Within r²SCAN+rVV10, the band of the C-H stretch of CH3 bonded to Si (the lower in wavenumber of 2 such; one mode per cell) at the reacting site after the step SiMe3(NMe2) → SiMe3* + NMe2* on clean β-Si3N4(0001) slab (1.5 nm² cell) (remark: such values missed their lab check in r2SCAN+rVV10; the product may have lower forms) is found to have a harmonic wavenumber of 2992 cm-1, a ν_anh (Morse estimate) of 2865 cm-1 and a harmonic wavenumber after deuteration (H → D) of 2161 cm-1.

Within r²SCAN+rVV10//rev-vdW-DF2, the reaction Si2H6* → 2 SiH3* on Si-terminated NiSi2(111) precovered with 5.2 CH2CHCH2 per nm² (1.15 nm² cell) (remark: the same calculation in rev-vdW-DF2 missed its lab check on clean surfaces' barriers; the layer has a lower arrangement that the search missed; the surface itself rearranges; counts from the reactant's rearranged layer; the search may have missed a lower arrangement of the layer; no saddle, and the path may rise further) is found to have an apparent activation energy along the proposed path, relative to the reactant in the gas phase of 2.52 eV.

Within rev-vdW-DF2, atomic I adsorbed on Si-terminated Mo3Si(110) precovered with 14.8 F per nm² (1.35 nm² cell) (remark: the surface itself rearranges; the layer has a lower arrangement that the search missed; may include a further rebuilding of the surface) is found to have a minimum bond length from adsorbed-species iodine to surface molybdenum of 2.78 Å and a minimum bond length from adsorbed-species iodine to surface silicon of 3.00 Å.

Within r²SCAN+rVV10, the reaction Si-N + HBr → Si-Br + H-N of one molecule with one Si-N bond in amorphous SiOCN with 11% H (modelled as Si40O40N18C10H14) (at one 1.73 Å bond picked as typical, with the attacked Si bonded to 3 O and 1 N, and the leaving N to 3 Si at angles of 115° and 122° to the bond) (remark: the glass is a bond-switching model) is found to have a computed E_LUMO − E_HOMO at Γ for the starting cell without the molecule of 4.89 eV, a computed Γ-point band gap of the supercell in the pre-reaction complex of 4.86 eV and a computed Γ-point electronic gap of the cell in the reaction's final state of 4.75 eV.

Within PBEsol on HSE06 geometries, an O vacancy with added H (charge +3; 2.7 Å into the amorphous Al2O3 from the interface at the Ga face (0001) of GaN; nearest its centre are H at 0.0 Å, O at 1.0 Å and Al at 2.3 Å) in a stack of Al2O3 on (0001)-oriented GaN (remark: atoms' shifts narrowly missed their lab check; one small model of the interface; the glass has partly ordered; includes a wider rearrangement of the stack; atoms move off their sites; the passivant doesn't stay bonded at the defect) is found to have a change in Al 2p binding energy on introducing the defect (initial-state model, single atom, higher in value of 2 kinds of site 3.2 Å from the defect centre) of 1.02 eV, a defect-induced initial-state Al 2p CLS of a single atom at 3.3 Å from the centre of the defect of 0.62 eV and a defect-induced initial-state O 1s CLS of a single atom at 3.3 Å from the centre of the defect of 2.19 eV.

Within HSE06+D3(BJ), a single O vacancy near where noncrystalline Al2O3 meets the (001) face of SnO (1.5 Å into the amorphous Al2O3 from interface 2, at a site bonded to 3 Al, Fermi level at the VBM of SnO, against O2 molecules) (remark: one site in one model; not checked against measurements) is found to have an E_f (q = +1) of 6.95 eV and an E_f (q = 0) of 6.51 eV.

Within r²SCAN, a Ga atom (with a share of the trapped electrons; neighbours O at 1.95, 1.97 and 2.03 Å; nearest metal Zn at 2.41 Å; 1.56 Å from the defect) at an O vacancy (charge 0; the missing O was bonded to 2 Ga and 1 Zn; nearest metals Zn at 1.3 Å, Ga at 1.6 Å, Ga at 2.8 Å, Ga at 3.2 Å and Ga at 3.5 Å) in amorphous gallium-zinc oxide (2:1 Ga:Zn) (remark: not checked against measurements; a learned potential made the glass; includes a lasting rearrangement of the glass; with the core hole its sign may differ) is found to have an initial-state Ga 1s core-level binding energy shift relative to the Ga average in the defect-free film of 0.35 eV and an initial-state contribution to the Ga 1s binding energy shift, referenced to the same atom with no defect present of -0.34 eV.

6-layer WSe2 in AbA BcB CaC BcB CaC BcB stacking (sites lettered from the bottom, anions in capitals) was studied in HSE06 on r²SCAN+rVV10 geometries (remark: not checked against measurements), where its computed E_g equals 1.61 eV.

the reaction Rh(MeCp)(chd)* → Rh(cyclo[CH2CHCHCHCHCH])(MeCp)* + H* on Rh(100) (chd: 1,3-cyclohexadiene) was studied in harmonic transition-state theory on rev-vdW-DF2 (remark: this method missed its lab check on barriers; a lower path, on which other bonds change too, may exist), where its log10 of the probability of reaction per surface impingement from the gas at 300 °C equals 0.0.

Within HSE, an O vacancy near the interface of SiO2 on Ge(001) (0.5 Å into the amorphous SiO2 from interface 1, total charge +1, reaction: Si-H-Ge → Si-Ge + H on a nearby anion) (remark: one path at one site in one model; not checked against measurements) is found to have a forward energy barrier of 1.71 eV.

Within harmonic transition-state theory on RPBE//rev-vdW-DF2, the reaction Rh(Cp)* → Rh(cyclo[CCHCHCHCH])* + H* on Al/Rh-terminated RhAl(110) precovered with 4.9 AlCl per nm² (1.01 nm² cell) (remark: an adsorbed state may be short-lived) is found to have a log10 of the forward rate constant in s⁻¹ at 200 °C of -6.4, a log10 of the forward rate constant in s⁻¹ at 300 °C of -3.0, a log10 of the forward rate constant in s⁻¹ at 400 °C of -0.6 and a log10 of the backward rate constant in site⁻¹ s⁻¹ at 300 °C and unit coverages of 5.6.

Within r²SCAN, B replacing one Si atom near the interface of the HfO2/Si(001) stack after H addition (0.0 Å into the amorphous HfO2 from interface 1, the upper (001) face of Si against HfO2) (remark: one site in one model; includes a wider rearrangement of the stack; the passivant doesn't stay bonded at the defect; not checked against measurements) is found to have a binding energy E_b (> 0 if bound) with respect to the H interstitial 7.9 Å deep in Si, for E_F at the Si VBM of 1.87 eV.

The complex formed by an oxygen monovacancy and a phosphorus substitutional on germanium in α-quartz germanium oxide (charge -1, C1 symmetry, atom: the defect's P, with 4 O as neighbours) was studied in r²SCAN, where its highest single-atom vibrational wavenumber with all other atoms frozen equals 846 cm-1, its Einstein-oscillator wavenumber ν̃_E for one atom vibrating along its second-stiffest axis in an otherwise rigid lattice equals 692 cm-1 and its lowest principal Einstein frequency of the atom with the rest of the lattice held fixed equals 638 cm-1.

Within rev-vdW-DF2, monolayer WS2 with an adsorbed Bi_5 cluster (lowest form found, unreacted with the surface) (remark: the same calculation in r2SCAN+rVV10 missed its lab check) is found to have an E_b/n relative to isolated adatoms (positive = attractive) of 1.95 eV, an energy cost of splitting off one atom as an isolated adatom of 1.45 eV, a binding energy per atom relative to free atoms (positive = bound) of 2.28 eV and an energy required to break up into separate 3- and 2-atom clusters on the surface of 2.15 eV.

Within rev-vdW-DF2, a 2-atom Sb nanocluster on a single-layer 1T-HfS2 nanosheet (lowest form found, unreacted with the surface) (remark: the same calculation in r2SCAN+rVV10 missed its lab check) is found to have an E_b/n relative to isolated adatoms (positive = attractive) of 1.07 eV, an energy cost of splitting off one atom as an isolated adatom of 2.14 eV and a binding energy per atom relative to free atoms (positive = bound) of 1.85 eV.

Within r²SCAN on HSE06 geometries, the complex formed by a titanium substitutional on hafnium and an aluminum substitutional on hafnium in orthorhombic hafnium dioxide in Pca2_1 (charge 0, spin 1/2, about C1 symmetry, nucleus: Ti with 7 O at 1.84 to 2.70 Å, part of the defect, 2.7 Å from the atom with the most spin) (remark: not checked against measurements; a lower, rearranged state exists; the electron may be partly the host's own) is found to have a nuclear quadrupole coupling constant C_Q of ⁴⁷Ti of 45.2 MHz.